Computed values

According to HSE06 (relaxed in HSE06), F on O's site in amorphous InGaZnO4 of low density (5.53 g/cm³) (at an O site originally bonded to Ga at 1.81 Å, Ga at 1.90 Å, In at 2.14 Å, Fermi level at the conduction band minimum, against ½F2 and ½O2) (remark: a learned potential made the glass; not checked against measurements; one site in one model) has an E_f (q = +1) of -1.11 eV.

At the rev-vdW-DF2 level, atomic H adsorbed on Ru(0001) precovered with 11.8 Si per nm² (1.02 nm² cell) (remark: this method missed its lab check on clean surfaces; the surface itself rearranges; the layer rearranges into a lower form than its reference) shows a ΔE_f (vs. H2(g)) of -0.72 eV and a coverage-induced change in adsorption energy from the clean surface (positive if weaker) of -0.10 eV.

According to rev-vdW-DF2, MoH2/Mo(321) (remark: this method missed its lab check) has a formation energy relative to Mo(s) and H2(g) of -0.81 eV.